hybrid DFT (HSE06) run on ZnHf2Zr3Ta2O16 in P1, temperature: 300 finished: lattice thermal conductivity in its best direction at 300 K by the Boltzmann equation in HSE06 = 4.39 W/(m K), mean lattice thermal conductivity with one isotope of each element at 300 K by the Boltzmann equation in HSE06 = 3.74 W/(m K), share of the heat-carrying phonons' scattering that is by four-phonon collisions at 300 K by the Boltzmann equation in HSE06 = 7.9 %, free path beyond which half of the heat is carried at 300 K by the Boltzmann equation in HSE06 = 23.3 nm, lattice thermal conductivity along a at 300 K by the Boltzmann equation in HSE06 = 3.14 W/(m K), lattice thermal conductivity along b at 300 K by the Boltzmann equation in HSE06 = 3.74 W/(m K)
DFT (r2SCAN) run on TcRuSi in Pnma finished: density = 9.34 g/cm³, energy above competing phases = 66 meV/atom, cohesive energy = 6.13 eV/atom, states at Fermi level = 0.92 per eV per atom